Computed values

Compound	System	Functional	Remark	Result
hydroxylated wurtzite ZnO (0001) bearing 5.6 bridging OH/nm²	reaction O-H* + SnCl4 → O-SnCl3* + HCl (first ligand exchange), slab area 1.08 nm² per cell	r2SCAN+rVV10	other bonds change too; the polar slab has an unscreened field	equilibrium length of the product's newly created Sn-O bond 1.93 angstrom
hydroxylated rutile SnO<sub>2</sub>(110) with 4.7 terminal OH and 4.7 μ-OH per nm²	reaction OH* + EtOH → OEt* + H2O (surface group's replacement), periodic surface cell, 1.29 nm²	r2SCAN+rVV10	sensitive to the slab's thickness	formed Sn-O bond length in the final state (FS) 2.01 angstrom; formed H-O bond length in the final state (FS) 1.00 angstrom
OH-terminated β-Ga<sub>2</sub>O<sub>3</sub>(010) with 5.8 terminal OH/nm² plus 5.8 bridging OH/nm²	reaction O-Sn(NMe2)3* + H2O → O-Sn(NMe2)2(OH)* + HNMe2 (co-reactant's ligand exchange; following O-H* + Sn(NMe2)4 → O-Sn(NMe2)3* + HNMe2; the grafted Sn is bonded to one O and one OH of the surface), periodic surface cell, 1.37 nm²	r2SCAN+rVV10	the reference surface relaxed to a lower form	formed Sn-O bond length in the final state (FS) 2.29 angstrom; formed H-O bond length in the final state (FS) 0.96 angstrom